First-principles data

formula & space group & system & functional & remark & result \\
\hline
HfTi$_6$CN$_6$ & R3m, No. 160 & oxygen on the nitrogen site (ON) (site 6 of 6), 16.7% O & HSE06 & - & mean density of states in a window of roughly ±0.4 eV centred on E$_F$ 0.317 states/eV per atom \\
(11$\bar{2}$0) Co$_3$Ru surface & P$\bar{6}$m2, No. 187 & 5.1 Å film & HSE06 & doubtful & E$_{vac}$ − E$_F$ 4.3 eV \\
(110) Zn$_3$Cu$_2$Ta surface & P4/mmm, No. 123 & 6.0 Å film & r²SCAN & - & computed energy band gap 0.0 eV \\
Al$_4$Ni$_2$MoTi & Pmm2, No. 25 & neutral aluminum vacancy (VAl) (next to 4 Al, 2 Mo, 6 Ni and 2 Ti), 32-atom cell, from the pure elements & r²SCAN & - & energy of formation 3.0 eV \\
Pt$_3$TaSe$_8$ & P$\bar{3}$m1, No. 164 & neutral selenium vacancy (VSe) (site 2 of 4), 36-atom cell, from the pure elements & OFR2 & doubtful: it includes the strain energy of another functional's geometry & energy of formation 1.8 eV \\
Cu$_5$Pd & Cmmm, No. 65 & - & HSE06 & - & mean density of states in a window of roughly ±0.4 eV centred on E$_F$ 0.227 states/eV per atom \\
(100) CoRuCaSi$_2$ surface & I$\bar{4}$m2, No. 119 & 8.0 Å film & MS-B86bl & doubtful: it includes the strain energy of another functional's geometry & surface formation energy 1.9 J m⁻² \\
LaRuFeSi2 & I-4m2 & - & MACE-MPA-0 (machine-learned potential) & - & enthalpy of formation -0.7 eV per atom \\
NbRh3 & Pm-3m & Ca substituting for Nb, 25% Ca & SG4 & - & mean density of states in a window of roughly ±0.4 eV centred on E$_F$ 0.854 states/eV per atom \\
Mo$_5$Ta$_3$C$_4$N$_4$ & Cm, No. 8 & - & r2SCAN+SOC & - & mean density of states in a window of roughly ±0.4 eV centred on E$_F$ 0.314 states/eV per atom \\
SnZnSc & Pnma, No. 62 & neutral zinc-on-tin antisite defect (ZnSn), 24-atom cell & r2SCAN+SOC & - & mean density of states in a window of roughly ±0.4 eV centred on E$_F$ 0.508 states/eV per atom \\
Pd$_4$Hf$_3$ & R$\bar{3}$, No. 148 & molybdenum on the hafnium site (MoHf), 1 in 12 & r²SCAN & - & mean density of states in a window of roughly ±0.4 eV centred on E$_F$ 0.588 states/eV per atom \\
MoBa$_3$O$_6$ & R$\bar{3}$, No. 148 & sulfur on the oxygen site (SO) (site 1 of 2), 1 in 24 & r2SCAN+D3(BJ)-ATM & - & substitutional energy 2.3 eV \\
PtCoMnTi & F$\bar{4}$3m, No. 216 & - & PBEsol+DMFT & - & max. long-lived d moment (PM state) 3.670 Bohr magnetons; largest unscreened (instantaneous) d-shell local moment 3.800 Bohr magnetons \\
(110) L-Mg$_2$NF surface & - & 8.9 Å film & TASK & - & ionization energy 3.6 eV \\
Ga$_5$InTe$_3$Se$_3$ & Cm, No. 8 & atomically thin sheet, 2 layers & MS-PBEl & - & computed smallest direct gap 1.640 eV \\
AuMg$_2$BaSi & I4mm, No. 107 & cadmium on the gold site (CdAu), 1 in 5 & GGA-PBEsol & - & mean density of states in a window of roughly ±0.4 eV centred on E$_F$ 0.421 states/eV per atom \\
MgSiSbAs & I2$_1$2$_1$2$_1$, No. 24 & - & GGA-PBEsol & - & V/N 26 Å^3/atom \\
Fe$_9$NbTa$_2$ & R$\bar{3}$m, No. 166 & - & r²SCAN & - & a 4.806 Å; length of lattice vector c 23.64 Å \\
PdTa$_8$ & I4/mmm, No. 139 & - & EAM (force field) & - & Hill shear modulus 63.20 GPa; isotropic Young's modulus in the Voigt–Reuss–Hill (VRH) scheme 170.0 GPa; C11 239.9 GPa; C12 156.5 GPa; C13 154.0 GPa; C33 239.7 GPa \\
Zn$_2$Cd$_5$S$_6$Se & R3m, No. 160 & neutral sulfur vacancy (VS) (site 3 of 6), 42-atom cell, from the pure elements & PET-OMAD-S (machine-learned potential) & - & energy of formation 2.6 eV \\
LaAgCu & C2/m & (110) surface, 7.7 Å film & GGA-PBEsol & - & mean density of states in a window of roughly ±0.2 eV centred on E$_F$ 0.775 states/eV per atom \\
BaSrTe2 & R3m & Sb substituting for Te (site 2 of 2), 1 in 14 & mBEEF & - & net spin magnetisation per cell 0.999 Bohr magnetons \\
Sn$_5$Ge$_4$Si$_3$ & P3m1, No. 156 & gallium on the germanium site (GaGe) (next to 1 Ge and 3 Sn), 1 in 12 & optB86b-vdW & - & computed energy gap between occupied and unoccupied states 0.000 eV \\